DFT results

## Hf1 O4 Si1 (I4_1/amd, No. 141), iron-for-hafnium substitution, charge -1, spin 5/2, about D2d symmetry, nucleus: Si with 4 O at 1.61 to 1.64 Å, 2.99 Å from the atom with the most spin, mean of 2 alike
PBEsol on HSE06 geometries results
spin-up minus spin-down electron count in the atom's Voronoi cell: 0.003 electrons

## 3C-SiC (F-43m), Sc on Si's site, 3C polytype, charge 0, spin 1/2, about C3v symmetry, nucleus: Si with 4 C at 1.84 to 1.90 Å, 3.86 Å from the atom with the most spin, mean of 6 alike
DD-PBE0 on HSE06 geometries results
spin-up minus spin-down electron count in the atom's Voronoi cell: 0.000 electrons